First-principles data

Calculations on Cl grain-boundary diffusion in the (11-21)[1-100] symmetric tilt GB of HCP Ru with r2SCAN (remark: this method missed its lab check) yield an E_m of the substitutional Cl–Ru vacancy pair along [1-100] of 2.27 eV, an E_m of the substitutional Cl–Ru vacancy pair along [11-2-6] of 2.41 eV, a Cl interstitial(cy) migration barrier along [1-100] of 0.86 eV and a Cl interstitial(cy) migration barrier along [11-2-6] of 0.98 eV.